Computed values

At the DFT-r2SCAN level, orthorhombic RbYLuF7 (space group Amm2, No. 38) shows a static dielectric constant of 8.3. According to PBEsol0+SOC, Pb2Hg2Zn3Te7 (space group R3m) has a volume of 34.0 Å³/atom.